Calculated properties

TiPt₄Al₃ in P4/mmm, no. 123, same cell size and shape as TiRu₄Al₃ | mBEEF | DOS near EF (about ±0.2 eV): 0.561 states/eV per atom
Cd2GeS4 in I-42m | DFT (r2SCAN) | volume per atom: 25.4 Å^3/atom
HfSnS₂Te₂ in Imma, no. 74, biaxial ε∥ = +1.2%, (001) plane | SCAN | DOS near EF (about ±0.4 eV): 0.281 states/eV per atom
plutonium disilicide in P6/mmm, no. 191 | WC+SOC (remark: not the ground state) | DOS near EF (about ±0.2 eV): 1.771 states/eV per atom | ⟨vF⟩: 1.001 10⁵ m/s | largest on-site spin moment: 4.185 μ_B